Simulation summary

Task: estimate the HSE06//r²SCAN+rVV10 result for a reorganized amorphous SiO2 surface with free OH sites after HF adsorption to a coverage of 2.8 nm⁻² (1.45 nm² cell) (remark: a rebuilt layer, which a real surface needn't reach; one patch of a glass that a learned potential made).
Answer: ΔV_vac relative to the unmodified surface, referenced to the bulk-like potential in the slab interior 0.32 eV

Q: What does HSE06//r²SCAN+rVV10 give for initially bare (110)-oriented rutile TiO2 after a surface uptake of 1.7 × 10¹⁴ HCl/cm² (1.15 nm² cell) (remark: sensitive to the slab's thickness)?
A: The ΔV_vac relative to the unmodified surface, referenced to the bulk-like potential in the slab interior is 0.23 eV.

Q: What does rev-vdW-DF2//r²SCAN+rVV10 give for HF-adsorbed hydroxylated hexagonal La2O3(0001) (6.7 HF nm⁻², rearranged OH termination) (1.20 nm² cell) (remark: a rebuilt layer, which a real surface needn't reach)?
A: The ΔV_vac relative to the unmodified surface, referenced to the bulk-like potential in the slab interior is 1.00 eV.

Q: What does HSE06//r²SCAN+rVV10 give for a rearranged form of bare monoclinic HfO2(001), after adsorbing 8.5 HCl per nm² (1.05 nm² cell) (remark: a rebuilt layer, which a real surface needn't reach)?
A: The ΔV_vac relative to the unmodified surface, referenced to the bulk-like potential in the slab interior is 1.09 eV.

Task: estimate the r²SCAN+rVV10 result for AlN(10-10), with one NH2 on each top Al and one H on each top N, after replacing 1.1 NH2 per nm² by Cl (0.93 nm² cell).
Answer: ΔV_vac relative to the unmodified surface, referenced to the bulk-like potential in the slab interior 0.45 eV

Q: What does RPBE//r²SCAN+rVV10 give for rearranged NH2/NH-terminated amorphous Si3N4 after replacement of 1.7 NH2/nm² with F (1.16 nm² cell) (remark: one patch of a glass that a learned potential made)?
A: The ΔV_vac relative to the unmodified surface, referenced to the bulk-like potential in the slab interior is 0.40 eV.

Q: What does r²SCAN+rVV10 give for H-terminated Si(110) (one H per top Si atom) with 2.4 H per nm² replaced by F (1.25 nm² cell) (remark: this method missed its lab check on level shifts)?
A: The ΔV_vac relative to the unmodified surface, referenced to the bulk-like potential in the slab interior is 0.42 eV.

Task: estimate the RPBE//r²SCAN+rVV10 result for the originally adsorbate-free (111) facet of bixbyite In2O3 after an uptake of 1.7 HF per nm² (1.78 nm² cell).
Answer: ΔV_vac relative to the unmodified surface, referenced to the bulk-like potential in the slab interior -0.29 eV